Relaxed structures from a DFT study of the reaction N-InMe2* + N2H4 → N-InMe(NHNH2)* + CH4 (co-reactant's ligand exchange; following N-H* + InMe3 → N-InMe2* + CH4; the grafted In is bonded to one N and two NH2 of the surface) on β-Si3N4(0001) with 6.0 NH2 and 6.0 NH per nm²

They can include metastable forms, forms that only their symmetry keeps from distorting, and reference structures, such as a clean host or a free molecule. Many lattices were held, and may come from another functional. Learned potentials proposed many of the starting structures, and made any amorphous part.

A slab (2 C, 54 H, 1 In, 71 N and 45 Si atoms), relaxed in r2SCAN+rVV10 with the first 60 atoms held:
173
Lattice="13.1581 0 0 -6.5791 11.3953 0 0 0 25" pbc="T T F"
H 10.907 0.976 6
H 6.859 1.361 6
H 1.971 1.461 6
H 4.328 4.775 6
H 0.28 5.159 6
H 8.55 5.26 6
H -2.251 8.573 6
H 6.859 8.958 6
H 1.971 9.058 6
H 4.546 1.866 6.36
H -0.657 2.727 6.36
H 9.268 3.005 6.359
H -2.033 5.664 6.36
H 5.922 6.525 6.36
H 2.69 6.803 6.359
H 4.546 9.463 6.36
H -0.657 10.323 6.36
H -3.89 10.602 6.359
N 8.772 0 7.197
Si 10.487 0.212 7.197
Si 7.731 1.378 7.197
Si 1.52 2.207 7.197
N -0.203 2.392 7.197
N 4.609 2.426 7.197
N 8.752 2.779 7.197
N 2.193 3.798 7.197
Si 3.908 4.011 7.197
Si 1.152 5.177 7.197
Si 8.099 6.006 7.197
N -1.97 6.225 7.197
N 6.376 6.19 7.197
N 2.173 6.577 7.197
N -4.386 7.597 7.197
Si -2.672 7.809 7.197
Si 7.731 8.975 7.197
Si 1.52 9.804 7.197
N -0.203 9.989 7.197
N 4.609 10.023 7.197
N -4.406 10.375 7.197
N 4.386 0 8.649
N 10.985 1.02 8.649
N 1.97 1.372 8.649
N 6.782 1.406 8.649
Si 5.059 1.591 8.649
Si -1.152 2.42 8.649
Si 9.251 3.586 8.649
N -2.193 3.798 8.649
N 4.406 4.818 8.649
N 0.203 5.205 8.649
N 8.549 5.171 8.649
Si -1.52 5.39 8.649
Si 5.427 6.218 8.649
Si 2.672 7.384 8.649
N 4.386 7.597 8.649
N -2.173 8.617 8.649
N 1.97 8.969 8.649
N 6.782 9.003 8.649
Si 5.059 9.188 8.649
Si -1.152 10.017 8.649
Si -3.908 11.183 8.649
N 8.77 -0.001 10.125
Si 10.49 0.196 10.097
Si 7.737 1.385 10.098
Si 1.505 2.208 10.097
N -0.219 2.396 10.088
N 4.618 2.41 10.099
N 8.752 2.792 10.094
N 2.195 3.797 10.129
Si 3.915 3.996 10.102
Si 1.162 5.188 10.099
Si 8.086 6.007 10.101
N -1.96 6.218 10.093
N 6.361 6.187 10.096
N 2.186 6.585 10.091
N -4.382 7.596 10.132
Si -2.661 7.808 10.106
Si 7.739 8.984 10.1
Si 1.499 9.802 10.1
N -0.224 9.992 10.11
N 4.622 10.01 10.094
N -4.397 10.386 10.096
N 10.988 1.004 11.546
N 1.945 1.373 11.55
Si -1.177 2.413 11.537
N 0.215 5.212 11.55
Si -1.501 5.383 11.545
Si 2.67 7.402 11.549
N 1.973 8.976 11.536
N 6.793 1.417 11.559
Si 5.072 1.579 11.559
Si 9.239 3.598 11.553
N 10.954 3.803 11.634
N 4.42 4.788 11.561
N 8.526 5.171 11.559
Si 5.415 6.201 11.558
N 4.39 7.592 11.646
N -2.172 8.61 11.569
N 6.798 9.012 11.553
Si 5.077 9.182 11.556
Si -1.128 10.006 11.62
Si -3.907 11.198 11.553
N -2.193 11.392 11.659
N -0.182 2.44 12.913
N 8.757 2.719 12.942
N -2.006 6.247 12.931
N 6.415 6.21 12.947
N 2.178 6.509 12.922
N 4.591 10.047 12.944
N -4.41 10.317 12.933
Si 10.492 0.217 13.008
Si 7.749 1.334 12.995
Si 1.502 2.215 12.998
N 4.562 2.433 12.957
Si 3.894 4.013 13.021
Si 1.145 5.155 13.011
Si 8.109 6.006 13.014
Si -2.694 7.805 12.999
Si 7.717 8.956 13.018
Si 1.518 9.789 13.007
N -0.158 10.006 13.005
N 2.192 3.787 13.169
N 8.763 7.594 13.158
N 2.211 11.379 13.161
H 4.092 1.796 13.604
H 9.535 2.646 13.602
H -0.515 3.115 13.602
H -2.396 5.611 13.624
H 2.933 6.467 13.608
H 6.081 6.903 13.619
H 4.1 9.42 13.591
H -3.773 10.46 13.711
N 10.916 1.135 14.417
N 1.976 1.371 14.407
N 4.328 4.913 14.429
N 0.165 5.06 14.433
N 8.662 5.188 14.45
N 6.741 8.876 14.436
N 2.221 8.951 14.352
N 6.789 1.332 14.472
H 11.899 1.347 14.537
H 6.063 2.047 14.464
H 8.346 4.227 14.53
H 1.895 8.004 14.49
N -2.199 8.546 14.528
H 1.592 0.455 14.584
H 5.306 5.141 14.553
H 6.031 9.582 14.575
H -0.48 5.805 14.661
H -1.443 7.971 14.902
In -0.912 10.556 14.965
H -2.957 8.412 15.197
H 2.132 9.466 15.218
H 10.523 0.754 15.27
H 7.391 1.481 15.277
H 2.053 1.908 15.258
H 3.911 4.581 15.289
H 0.695 4.796 15.254
H 8.417 5.718 15.282
H 7.222 8.632 15.291
H -2.639 5.501 15.784
H 4.083 1.325 15.857
C 4.19 0.279 16.143
H -3.383 11.222 16.188
N -2.067 6.061 16.415
H 0.451 8.554 16.452
C 0.191 9.601 16.637
H 1.106 10.123 16.942
H 4.628 0.236 17.147
H -1.596 5.427 17.058
N -2.955 6.956 17.105
H -2.39 7.724 17.456
H -0.484 9.636 17.501
H -3.384 6.509 17.913

A slab (2 C, 54 H, 1 In, 71 N and 45 Si atoms), relaxed in r2SCAN+rVV10 with the first 60 atoms held:
173
Lattice="13.1581 0 0 -6.5791 11.3953 0 0 0 25" pbc="T T F"
H 10.907 0.976 6
H 6.859 1.361 6
H 1.971 1.461 6
H 4.328 4.775 6
H 0.28 5.159 6
H 8.55 5.26 6
H -2.251 8.573 6
H 6.859 8.958 6
H 1.971 9.058 6
H 4.546 1.866 6.36
H -0.657 2.727 6.36
H 9.268 3.005 6.359
H -2.033 5.664 6.36
H 5.922 6.525 6.36
H 2.69 6.803 6.359
H 4.546 9.463 6.36
H -0.657 10.323 6.36
H -3.89 10.602 6.359
N 8.772 0 7.197
Si 10.487 0.212 7.197
Si 7.731 1.378 7.197
Si 1.52 2.207 7.197
N -0.203 2.392 7.197
N 4.609 2.426 7.197
N 8.752 2.779 7.197
N 2.193 3.798 7.197
Si 3.908 4.011 7.197
Si 1.152 5.177 7.197
Si 8.099 6.006 7.197
N -1.97 6.225 7.197
N 6.376 6.19 7.197
N 2.173 6.577 7.197
N -4.386 7.597 7.197
Si -2.672 7.809 7.197
Si 7.731 8.975 7.197
Si 1.52 9.804 7.197
N -0.203 9.989 7.197
N 4.609 10.023 7.197
N -4.406 10.375 7.197
N 4.386 0 8.649
N 10.985 1.02 8.649
N 1.97 1.372 8.649
N 6.782 1.406 8.649
Si 5.059 1.591 8.649
Si -1.152 2.42 8.649
Si 9.251 3.586 8.649
N -2.193 3.798 8.649
N 4.406 4.818 8.649
N 0.203 5.205 8.649
N 8.549 5.171 8.649
Si -1.52 5.39 8.649
Si 5.427 6.218 8.649
Si 2.672 7.384 8.649
N 4.386 7.597 8.649
N -2.173 8.617 8.649
N 1.97 8.969 8.649
N 6.782 9.003 8.649
Si 5.059 9.188 8.649
Si -1.152 10.017 8.649
Si -3.908 11.183 8.649
N 8.77 -0.001 10.123
Si 10.491 0.196 10.098
Si 7.738 1.386 10.096
Si 1.505 2.208 10.098
N -0.218 2.395 10.088
N 4.615 2.409 10.097
N 8.753 2.793 10.092
N 2.194 3.797 10.131
Si 3.915 3.997 10.103
Si 1.161 5.189 10.1
Si 8.085 6.007 10.101
N -1.959 6.218 10.094
N 6.361 6.187 10.095
N 2.186 6.585 10.09
N -4.382 7.597 10.134
Si -2.66 7.806 10.107
Si 7.739 8.984 10.101
Si 1.5 9.802 10.101
N -0.225 9.992 10.111
N 4.622 10.01 10.093
N -4.396 10.386 10.097
N 10.989 1.003 11.545
Si -1.176 2.411 11.538
Si -1.501 5.381 11.546
Si 2.671 7.402 11.549
N 1.969 8.973 11.538
N 1.948 1.374 11.551
N 6.792 1.418 11.554
Si 5.071 1.579 11.557
Si 9.242 3.602 11.551
N 10.957 3.802 11.629
N 4.42 4.788 11.56
N 0.216 5.218 11.553
N 8.525 5.173 11.558
Si 5.415 6.202 11.556
N 4.391 7.592 11.642
N -2.17 8.605 11.574
N 6.798 9.01 11.554
Si 5.076 9.182 11.555
Si -1.129 10.004 11.619
Si -3.908 11.198 11.554
N -2.193 11.39 11.666
N -0.18 2.44 12.915
N 8.764 2.718 12.935
N -2.019 6.233 12.936
N 6.415 6.212 12.943
N 2.187 6.507 12.924
N 4.585 10.046 12.94
N -4.414 10.315 12.933
Si 10.49 0.217 13.008
Si 7.755 1.34 12.984
Si 1.504 2.214 13
N 4.561 2.433 12.954
Si 3.897 4.015 13.022
Si 1.15 5.156 13.013
Si 8.107 6.001 13.021
Si -2.696 7.795 13.001
Si 7.713 8.955 13.021
Si 1.524 9.788 13.011
N -0.158 10.003 13.008
N 2.207 11.382 13.15
N 2.194 3.787 13.175
N 8.763 7.594 13.181
H 4.084 1.8 13.599
H 9.54 2.645 13.597
H -0.515 3.113 13.605
H -2.458 5.597 13.605
H 2.949 6.456 13.602
H 6.077 6.899 13.62
H 4.093 9.424 13.593
H -3.779 10.454 13.712
N 10.91 1.13 14.416
N 1.986 1.367 14.411
H 6.085 2.093 14.449
N 4.336 4.912 14.429
N 0.148 5.076 14.418
N 8.682 5.17 14.423
N 6.726 8.885 14.43
N 2.22 8.971 14.364
H 11.89 1.345 14.546
N 6.79 1.357 14.457
H 8.4 4.204 14.533
H -0.56 5.786 14.539
H 1.952 8.002 14.48
N -2.176 8.546 14.52
H 1.582 0.457 14.58
H 5.314 5.136 14.558
H 6.006 9.583 14.556
H -1.311 8.113 14.839
In -0.91 10.657 14.916
H -2.87 8.377 15.243
H 2.078 9.481 15.236
H 10.503 0.762 15.268
H 7.395 1.478 15.267
H 2.003 1.915 15.26
H 3.909 4.595 15.29
H 0.63 4.872 15.283
H 8.59 5.684 15.289
H 7.18 8.633 15.296
H 4.066 1.33 15.803
C 4.247 0.324 16.176
H 0.573 8.789 16.25
H -3.294 11.223 16.322
N 0.34 9.762 16.422
H 9.177 1.985 16.748
H 8.455 0.351 16.934
H 4.753 0.398 17.144
C 8.678 1.298 17.434
H 7.751 1.754 17.787
N -0.086 9.804 17.804
H -1.093 9.939 17.871
H 0.328 10.631 18.227
H 9.332 1.115 18.287

A slab (2 C, 54 H, 1 In, 71 N and 45 Si atoms), relaxed in r2SCAN+rVV10 with the first 60 atoms held:
173
Lattice="13.1581 0 0 -6.5791 11.3953 0 0 0 25" pbc="T T F"
H 10.907 0.976 6
H 6.859 1.361 6
H 1.971 1.461 6
H 4.328 4.775 6
H 0.28 5.159 6
H 8.55 5.26 6
H -2.251 8.573 6
H 6.859 8.958 6
H 1.971 9.058 6
H 4.546 1.866 6.36
H -0.657 2.727 6.36
H 9.268 3.005 6.359
H -2.033 5.664 6.36
H 5.922 6.525 6.36
H 2.69 6.803 6.359
H 4.546 9.463 6.36
H -0.657 10.323 6.36
H -3.89 10.602 6.359
N 8.772 0 7.197
Si 10.487 0.212 7.197
Si 7.731 1.378 7.197
Si 1.52 2.207 7.197
N -0.203 2.392 7.197
N 4.609 2.426 7.197
N 8.752 2.779 7.197
N 2.193 3.798 7.197
Si 3.908 4.011 7.197
Si 1.152 5.177 7.197
Si 8.099 6.006 7.197
N -1.97 6.225 7.197
N 6.376 6.19 7.197
N 2.173 6.577 7.197
N -4.386 7.597 7.197
Si -2.672 7.809 7.197
Si 7.731 8.975 7.197
Si 1.52 9.804 7.197
N -0.203 9.989 7.197
N 4.609 10.023 7.197
N -4.406 10.375 7.197
N 4.386 0 8.649
N 10.985 1.02 8.649
N 1.97 1.372 8.649
N 6.782 1.406 8.649
Si 5.059 1.591 8.649
Si -1.152 2.42 8.649
Si 9.251 3.586 8.649
N -2.193 3.798 8.649
N 4.406 4.818 8.649
N 0.203 5.205 8.649
N 8.549 5.171 8.649
Si -1.52 5.39 8.649
Si 5.427 6.218 8.649
Si 2.672 7.384 8.649
N 4.386 7.597 8.649
N -2.173 8.617 8.649
N 1.97 8.969 8.649
N 6.782 9.003 8.649
Si 5.059 9.188 8.649
Si -1.152 10.017 8.649
Si -3.908 11.183 8.649
N 8.773 -0.001 10.132
Si 10.495 0.197 10.102
Si 7.739 1.39 10.101
Si 1.504 2.209 10.099
N -0.219 2.39 10.092
N 4.617 2.414 10.094
N 8.757 2.792 10.093
N 2.191 3.799 10.133
Si 3.912 3.999 10.101
Si 1.157 5.191 10.102
Si 8.087 6.01 10.101
N -1.965 6.212 10.09
N 6.36 6.192 10.094
N 2.184 6.59 10.095
N -4.387 7.6 10.132
Si -2.664 7.799 10.11
Si 7.738 8.989 10.108
Si 1.505 9.805 10.101
N -0.219 9.987 10.092
N 4.623 10.008 10.099
N -4.399 10.393 10.095
Si -1.174 2.412 11.547
Si -1.513 5.384 11.549
N 4.393 0.001 11.643
N 10.996 0.996 11.557
N 1.95 1.378 11.558
N 6.797 1.424 11.555
Si 5.08 1.586 11.551
Si 9.236 3.605 11.554
N 10.955 3.796 11.632
N 4.408 4.802 11.556
N 0.211 5.222 11.554
N 8.523 5.177 11.554
Si 5.417 6.206 11.551
Si 2.673 7.402 11.553
N -2.165 8.59 11.566
N 1.958 8.974 11.553
N 6.807 9.032 11.576
Si 5.086 9.187 11.565
Si -1.165 9.995 11.554
Si -3.903 11.202 11.55
N 4.392 7.599 11.652
N -0.17 2.449 12.925
N 4.55 2.452 12.93
N 8.749 2.723 12.936
N -2.035 6.23 12.927
N 6.427 6.213 12.931
N 2.179 6.525 12.933
N -0.144 10.036 12.921
N -4.373 10.332 12.939
Si 10.48 0.229 13.023
Si 7.725 1.36 13.018
Si 1.519 2.23 13
Si 3.892 4.028 13.017
Si 1.137 5.173 13.017
Si 8.127 6.013 13.022
Si 7.753 8.972 13.043
Si 1.543 9.808 13.015
N 4.559 10.044 12.951
Si -2.662 7.819 13.064
N 8.777 0.001 13.185
N 2.188 3.808 13.185
N -4.382 7.598 13.189
H 4.165 1.818 13.626
H 9.506 2.684 13.62
H -0.506 3.137 13.6
H -2.444 5.593 13.611
H 2.928 6.491 13.625
H 4.096 9.415 13.611
H -3.591 10.256 13.594
H -0.478 10.72 13.6
H 6.011 6.782 13.66
H 1.575 0.43 14.445
N 10.92 1.141 14.422
N 6.71 1.28 14.419
N 1.972 1.367 14.446
N 4.351 4.911 14.434
N 0.138 5.114 14.425
N 8.671 5.166 14.417
H -1.16 8.853 14.377
N 2.093 8.969 14.424
H 11.898 1.368 14.54
H -0.541 5.858 14.53
H 1.758 8.021 14.544
N -2.153 8.641 14.46
N 6.887 9.114 14.532
H 6.029 9.653 14.502
H 6.067 2.045 14.572
H 8.363 4.215 14.558
H 5.343 5.021 14.598
H 6.783 8.299 15.12
H 10.507 0.815 15.286
H 7.188 1.033 15.276
H 1.644 1.875 15.264
H 3.885 4.592 15.275
H 0.641 4.952 15.289
H 8.693 5.696 15.277
H 1.985 9.496 15.282
H 3.574 0.643 15.522
H -1.928 10.825 15.469
H -4.319 10.316 15.886
N -2.531 11.343 16.108
In -2.577 8.244 16.488
N -3.531 10.391 16.538
H 8.009 7.192 16.559
H 0.085 7.891 17.047
C 8.872 7.123 17.225
H 9.109 6.069 17.39
H -0.374 9.563 17.411
H -3.894 10.708 17.431
C -0.679 8.518 17.515
H 8.582 7.546 18.191
H -0.72 8.274 18.578

A slab (2 C, 54 H, 1 In, 71 N and 45 Si atoms), relaxed in r2SCAN+rVV10 with the first 60 atoms held:
173
Lattice="13.1581 0 0 -6.5791 11.3953 0 0 0 25" pbc="T T F"
H 10.907 0.976 6
H 6.859 1.361 6
H 1.971 1.461 6
H 4.328 4.775 6
H 0.28 5.159 6
H 8.55 5.26 6
H -2.251 8.573 6
H 6.859 8.958 6
H 1.971 9.058 6
H 4.546 1.866 6.36
H -0.657 2.727 6.36
H 9.268 3.005 6.359
H -2.033 5.664 6.36
H 5.922 6.525 6.36
H 2.69 6.803 6.359
H 4.546 9.463 6.36
H -0.657 10.323 6.36
H -3.89 10.602 6.359
N 8.772 0 7.197
Si 10.487 0.212 7.197
Si 7.731 1.378 7.197
Si 1.52 2.207 7.197
N -0.203 2.392 7.197
N 4.609 2.426 7.197
N 8.752 2.779 7.197
N 2.193 3.798 7.197
Si 3.908 4.011 7.197
Si 1.152 5.177 7.197
Si 8.099 6.006 7.197
N -1.97 6.225 7.197
N 6.376 6.19 7.197
N 2.173 6.577 7.197
N -4.386 7.597 7.197
Si -2.672 7.809 7.197
Si 7.731 8.975 7.197
Si 1.52 9.804 7.197
N -0.203 9.989 7.197
N 4.609 10.023 7.197
N -4.406 10.375 7.197
N 4.386 0 8.649
N 10.985 1.02 8.649
N 1.97 1.372 8.649
N 6.782 1.406 8.649
Si 5.059 1.591 8.649
Si -1.152 2.42 8.649
Si 9.251 3.586 8.649
N -2.193 3.798 8.649
N 4.406 4.818 8.649
N 0.203 5.205 8.649
N 8.549 5.171 8.649
Si -1.52 5.39 8.649
Si 5.427 6.218 8.649
Si 2.672 7.384 8.649
N 4.386 7.597 8.649
N -2.173 8.617 8.649
N 1.97 8.969 8.649
N 6.782 9.003 8.649
Si 5.059 9.188 8.649
Si -1.152 10.017 8.649
Si -3.908 11.183 8.649
N 8.772 0.001 10.137
Si 10.494 0.2 10.102
Si 7.739 1.392 10.1
Si 1.507 2.207 10.101
N -0.217 2.39 10.094
N 4.616 2.413 10.095
N 8.76 2.792 10.094
N 2.193 3.798 10.135
Si 3.914 4 10.103
Si 1.158 5.189 10.103
Si 8.085 6.008 10.102
N -1.962 6.212 10.093
N 6.36 6.189 10.094
N 2.181 6.59 10.095
N -4.387 7.598 10.129
Si -2.664 7.798 10.107
Si 7.738 8.987 10.101
Si 1.505 9.805 10.102
N -0.219 9.99 10.093
N 4.616 10.01 10.094
N -4.4 10.391 10.093
N 4.386 -0.001 11.649
N 10.996 1.002 11.557
N 1.952 1.373 11.558
N 6.793 1.426 11.556
Si 5.072 1.586 11.554
Si -1.162 2.411 11.554
Si 9.25 3.607 11.551
N -2.19 3.8 11.642
N 4.413 4.799 11.559
N 0.216 5.218 11.558
N 8.53 5.174 11.554
Si -1.506 5.391 11.557
Si 5.419 6.206 11.558
Si 2.67 7.4 11.556
N 4.388 7.596 11.646
N -2.168 8.596 11.558
N 1.954 8.974 11.556
N 6.794 9.024 11.554
Si 5.075 9.184 11.554
Si -1.167 9.998 11.552
Si -3.911 11.193 11.555
N -0.157 2.429 12.94
N 4.554 2.449 12.938
N 8.767 2.723 12.931
N -2.023 6.249 12.935
N 6.424 6.218 12.939
N 2.18 6.522 12.937
N -0.143 10.046 12.919
N 4.552 10.048 12.933
N -4.394 10.317 12.941
Si 10.481 0.229 13.019
Si 7.734 1.368 13.007
Si 1.537 2.214 13.011
Si 3.898 4.028 13.023
Si 1.144 5.166 13.021
Si 8.122 6.011 13.019
Si 7.723 8.957 13.017
Si 1.544 9.812 13.017
Si -2.675 7.832 13.052
N 8.776 0.006 13.189
N 2.193 3.798 13.192
N 8.769 7.599 13.178
H 4.145 1.817 13.626
H 9.529 2.674 13.609
H -0.488 3.126 13.61
H -2.437 5.614 13.619
H 2.937 6.48 13.621
H 6.091 6.908 13.615
H 4.132 9.413 13.615
H -3.6 10.205 13.578
H -0.501 10.692 13.619
N 10.923 1.132 14.425
N 2.053 1.336 14.436
N 6.739 1.372 14.442
N 4.344 4.927 14.425
N 0.142 5.105 14.429
N 8.687 5.168 14.416
N -2.202 8.709 14.427
H -1.208 8.923 14.371
N 6.708 8.908 14.409
N 2.089 8.975 14.426
H 1.644 0.405 14.46
H 11.901 1.363 14.54
H 6.116 2.175 14.479
H 8.381 4.213 14.546
H -0.532 5.853 14.539
H 6.019 9.639 14.519
H 5.32 5.16 14.55
H 1.771 8.024 14.557
H 10.515 0.795 15.287
H 7.325 1.367 15.272
H 1.804 1.852 15.275
H 3.912 4.625 15.288
H 0.647 4.938 15.29
H 8.657 5.694 15.279
H 7.17 8.682 15.279
H 2.027 9.508 15.284
H 5.42 0.36 15.786
H -3.206 11.262 15.767
In -2.709 8.519 16.445
H 7.951 7.254 16.49
N -2.783 10.883 16.617
N 5.145 0.035 16.717
H 0.014 8.393 16.92
H -0.83 10.634 16.914
C 8.507 7.883 17.189
H 7.885 8.752 17.426
H -3.311 11.281 17.39
C -0.854 8.216 17.564
H -0.803 7.177 17.902
H 8.645 7.316 18.113
H -0.771 8.85 18.451

A slab (2 C, 54 H, 1 In, 71 N and 45 Si atoms), relaxed in r2SCAN+rVV10 with the first 60 atoms held:
173
Lattice="13.1581 0 0 -6.5791 11.3953 0 0 0 25" pbc="T T F"
H 10.907 0.976 6
H 6.859 1.361 6
H 1.971 1.461 6
H 4.328 4.775 6
H 0.28 5.159 6
H 8.55 5.26 6
H -2.251 8.573 6
H 6.859 8.958 6
H 1.971 9.058 6
H 4.546 1.866 6.36
H -0.657 2.727 6.36
H 9.268 3.005 6.359
H -2.033 5.664 6.36
H 5.922 6.525 6.36
H 2.69 6.803 6.359
H 4.546 9.463 6.36
H -0.657 10.323 6.36
H -3.89 10.602 6.359
N 8.772 0 7.197
Si 10.487 0.212 7.197
Si 7.731 1.378 7.197
Si 1.52 2.207 7.197
N -0.203 2.392 7.197
N 4.609 2.426 7.197
N 8.752 2.779 7.197
N 2.193 3.798 7.197
Si 3.908 4.011 7.197
Si 1.152 5.177 7.197
Si 8.099 6.006 7.197
N -1.97 6.225 7.197
N 6.376 6.19 7.197
N 2.173 6.577 7.197
N -4.386 7.597 7.197
Si -2.672 7.809 7.197
Si 7.731 8.975 7.197
Si 1.52 9.804 7.197
N -0.203 9.989 7.197
N 4.609 10.023 7.197
N -4.406 10.375 7.197
N 4.386 0 8.649
N 10.985 1.02 8.649
N 1.97 1.372 8.649
N 6.782 1.406 8.649
Si 5.059 1.591 8.649
Si -1.152 2.42 8.649
Si 9.251 3.586 8.649
N -2.193 3.798 8.649
N 4.406 4.818 8.649
N 0.203 5.205 8.649
N 8.549 5.171 8.649
Si -1.52 5.39 8.649
Si 5.427 6.218 8.649
Si 2.672 7.384 8.649
N 4.386 7.597 8.649
N -2.173 8.617 8.649
N 1.97 8.969 8.649
N 6.782 9.003 8.649
Si 5.059 9.188 8.649
Si -1.152 10.017 8.649
Si -3.908 11.183 8.649
N 8.771 -0.001 10.125
Si 10.492 0.194 10.098
Si 7.737 1.386 10.097
Si 1.504 2.209 10.097
N -0.219 2.394 10.088
N 4.617 2.41 10.097
N 8.751 2.793 10.093
N 2.193 3.798 10.129
Si 3.913 3.996 10.1
Si 1.16 5.19 10.099
Si 8.09 6.009 10.102
N -1.961 6.217 10.093
N 6.364 6.189 10.094
N 2.186 6.586 10.091
N -4.38 7.599 10.132
Si -2.658 7.808 10.112
Si 7.74 8.985 10.103
Si 1.498 9.803 10.098
N -0.225 9.991 10.11
N 4.625 10.009 10.096
N -4.397 10.388 10.097
N 10.991 1 11.547
Si -1.179 2.411 11.536
Si -1.508 5.377 11.544
Si 5.416 6.201 11.548
Si 2.672 7.405 11.546
N 1.974 8.977 11.534
N 1.949 1.38 11.55
N 6.793 1.417 11.556
Si 5.072 1.577 11.556
Si 9.234 3.601 11.554
N 10.951 3.797 11.627
N 4.416 4.791 11.557
N 0.212 5.217 11.55
N 8.526 5.176 11.559
N 4.393 7.593 11.648
N -2.164 8.601 11.581
N 6.805 9.012 11.562
Si 5.085 9.183 11.559
Si -1.128 10.004 11.621
Si -3.907 11.202 11.553
N -2.192 11.392 11.657
N -0.181 2.444 12.909
N 8.753 2.718 12.94
N -2.024 6.222 12.934
N 6.424 6.202 12.931
N 2.183 6.508 12.918
N 4.584 10.043 12.948
N -4.411 10.329 12.935
Si 10.492 0.219 13.011
Si 7.747 1.334 12.993
Si 1.502 2.222 12.997
N 4.56 2.434 12.953
Si 3.895 4.014 13.015
Si 1.144 5.158 13.009
Si 8.121 6.005 13.025
Si -2.678 7.796 13.021
Si 7.736 8.961 13.031
Si 1.519 9.792 13.003
N -0.153 10.019 13.002
N 2.193 3.795 13.174
N -4.384 7.597 13.174
N 2.211 11.381 13.168
H 4.088 1.8 13.601
H 9.526 2.658 13.606
H -0.519 3.113 13.602
H -2.463 5.59 13.606
H 2.935 6.476 13.605
H 4.063 9.417 13.575
H 5.987 6.741 13.668
H -3.79 10.486 13.723
N 2.228 8.941 14.339
N 10.92 1.136 14.416
N 1.972 1.386 14.411
H 6.053 2.074 14.434
N 4.349 4.903 14.434
N 0.149 5.079 14.418
N 8.667 5.198 14.447
N 6.766 1.346 14.461
H 11.902 1.349 14.541
H -0.574 5.772 14.541
H 1.893 7.996 14.478
N -2.104 8.501 14.53
N 6.861 9.045 14.522
H 6.013 9.602 14.485
H 1.567 0.48 14.598
H 8.376 4.238 14.571
H 5.34 4.998 14.613
H -1.251 8.013 14.796
H 6.688 8.175 15.01
In -0.902 10.59 14.961
H 2.157 9.456 15.206
H 10.519 0.772 15.272
H 7.359 1.49 15.274
H 2.048 1.932 15.256
H 3.867 4.592 15.269
H 0.629 4.868 15.283
H 8.529 5.754 15.288
H -2.782 8.386 15.297
H 4.029 1.211 16.025
H -3.509 11.12 15.974
C 4.071 0.126 16.133
H -4.839 8.995 16.074
H 0.613 8.825 16.597
C 0.371 9.892 16.637
N -4.194 8.515 16.706
H 1.315 10.442 16.738
N 8.344 7.266 17.057
H -2.201 11.287 17.158
H 9.07 6.665 17.433
H -4.042 9.109 17.519
H -0.197 10.069 17.556
H 7.65 7.387 17.792
